Crystal, Space group, System, Theory, (0001) out-of-plane strain [%]
NiO₂, R3̄m, (0001)-plane biaxial strain: +1.2%, PBE+D3(BJ), -0.664
wurtzite CdTe, P6₃mc, (0001)-plane biaxial strain: -1%, DFT (PBE), 0.737
TiGeC₂, P6₃mc, (0001)-plane biaxial strain: -0.8%, DFT-LDA, 0.446
Pd4GeSi, P-6, -1% biaxial strain in the (0001) plane, DFT (PBEsol), 1.750
Cd₂HgS₂Se, P3m1, (0001)-plane biaxial strain: +0.8%, DFT (PBE), -0.661
MnVCS, P3m1, (0001)-plane biaxial strain: +1.2%, DFT (PBEsol), -0.544
Zr₂S₃Te, P3m1, (0001)-plane biaxial strain: +1.5%, PBE+D3(BJ), -1.203
MnFeBr₆, R3, (0001)-plane biaxial strain: +1.2%, rev-vdW-DF2, -0.567